Task: estimate the r2SCAN+rVV10 result for the reaction SiHCl3(g) → SiHCl2* + Cl* (dissociative adsorption) at neighbouring atoms of two dimers in one row (bare Si and bare Si) on Si(001)-(2×1):H surface, apart from the reacting sites (slab model with a 2.36 nm² lateral cell) (remark: not checked against measurements).
Answer: precursor-state adsorption energy before reaction (negative = bound) -0.39 eV and reaction energy relative to the separated reactants -2.54 eV